Computed values

* BiSbS3 (R3m, no. 160), nanosheet, 1 monolayer: PBE0@PBE computed energy gap 2.04 eV
* AgCs3Cl4 (Pm-3m, no. 221): MACE-MPA-0 (machine-learned potential) polycrystalline shear modulus in the Voigt-Reuss-Hill approximation 4.78 GPa, VRH Young's modulus 12.63 GPa, maximum zone-centre vibrational frequency of the computational cell 130.3 cm⁻¹, Poisson's ratio (Hill) 0.322, polycrystalline longitudinal sound velocity 2.298 km/s, transverse elastic wave velocity in the polycrystal 1.176 km/s
* KNaNb2O6 (potassium sodium niobate) (P4/mmm, no. 123): GGA-PBEsol theoretical density 4.580 g/cc, mean NN distance 2.146 angstrom, lattice parameter along the a axis 5.608 angstrom, cell length c 3.964 angstrom, mean separation ⟨d⟩ between sodium and its 8 closest neighbors 2.793 angstrom, mean separation ⟨d⟩ between potassium and its 8 closest neighbors 2.809 angstrom [measured: Na0.5K0.5NbO3 (alloy, Amm2): density 4.46 g/cm³ (ceramic, hot pressed, 98.9% dense)]
* VGeO4 (010) (Cmmm, no. 65), t_film = 12.9 Å: GGA-PBEsol net magnetization 0.16 μB/atom
* L12 Pt3Cu (Pm-3m, no. 221): GGA-PBEsol mean atomic volume 14.2 Å³/atom
* In3AlGa2N6 (P31m), (10-10) surface, 10.1 Å film: GGA-PBE specific surface energy 1.13 J/m²
* zinc-blende GaN (F-43m), (110) surface, 7.9 Å film: PBE0@PBE computed energy gap 3.47 eV [measured: bulk GaN (zinc blende, F-43m): band gap 3.28 eV (direct)]
* ZrYCl2 (R3m, no. 160), nanosheet, 1 monolayer: PBE+D3(BJ) (remark: doubtful) work function 4.92 eV
* TiVSi4 (P2/c), (010) surface, 16.9 Å film: r²SCAN (remark: doubtful: it includes the strain energy of another functional's geometry) specific surface energy 1.99 J/m²
* rutile SnO2 (P42/mnm), (001) surface, 8.0 Å film: vdW-DF-cx ionization potential (IP) 6.42 eV [measured: SnO2 (P42/mnm): ionisation energy 7.9 eV (valence band maximum relative to vacuum)]
* BiSb3Se2Te4 (Pm, no. 6), nanosheet, 1 monolayer: PBE+D3(BJ) ΔEf -0.10 eV/atom
* CaLiP (P31m, no. 157), neutral vacancy on the lithium sublattice (V_Li), 27-atom simulation cell, with respect to the elemental phases: MACE-MPA-0 (machine-learned potential) defect formation energy 1.24 eV
* GeSi2N4 (010) (P2_1/m, no. 11), t_film = 5.9 Å: HSE06@PBE computed minimum direct energy gap 2.963 eV
* YCaNa3Se4 (P-43m, no. 215), lead at the yttrium position (Pb_Y), 1 out of 4: GGA-PBEsol lattice parameter along the a axis 6.502 angstrom, ⟨dNN⟩ (dopant site, 4-fold coordination) 2.870 angstrom, change in cell volume per atom 0.970 %
* Pd2Au3 (C2/m), (100) surface, 12.1 Å film: GGA-PBEsol mean NN distance 2.762 angstrom, geometric slab thickness excluding atomic radii 11.07 angstrom, smallest interatomic separation 2.737 angstrom
* rock salt niobium carbide: PET-MAD-S 1.6 (machine-learned potential) polycrystalline shear modulus in the Voigt-Reuss-Hill approximation 104.5 GPa, VRH Young's modulus 269.5 GPa, single-crystal elastic constant C11 495.4 GPa, single-crystal elastic constant C12 72.00 GPa, single-crystal elastic constant C44 62.39 GPa [measured: shear modulus 182 GPa, Young's modulus 580 GPa, C11 620 GPa (rock salt, single crystal), C12 200 GPa (rock salt, single crystal), C44 150 GPa (rock salt, single crystal)]
* Pd2GeSi (Pmn21), (100) surface, 7.0 Å film: GGA-PBE specific surface energy 1.14 J/m²
* Sc2In2AlN5 (Imm2), (010) surface, 4.5 Å film: optB88-vdW EA 3.51 eV
* Ge3Sb2Se6 (R3m), Si substituting for Sb (site 2 of 2), 16.7% Si: rVV10 average DOS within approximately ±0.4 eV of the Fermi level 0.148 states/eV per atom
* wurtzite cadmium sulfide (11-20), t_film = 10.3 Å: r²SCAN mean NN distance 2.498 angstrom, geometric slab thickness excluding atomic radii 8.582 angstrom, smallest interatomic separation 2.449 angstrom
* CrTiC2 (R-3m, no. 166), neutral titanium antisite on the chromium site (Ti_Cr), 28-atom simulation cell, with respect to the elemental phases: r²SCAN (remark: doubtful: it includes the strain energy of another functional's geometry) defect formation energy -2.07 eV
* HfZr3Si4S4 (I4mm), Se substituting for S (next to 5 Zr), 1 in 8: GGA-PBEsol substitution energy E_sub 0.62 eV
* Ni3CoSi8 (Pmmm, no. 47), neutral cobalt self-interstitial (Co_i), 24-atom host supercell: GGA-PBE average DOS within approximately ±0.4 eV of the Fermi level 0.213 states/eV per atom
* In3BN4 (P-43m, no. 215): PET-OMAD-S (machine-learned potential) B0 170 GPa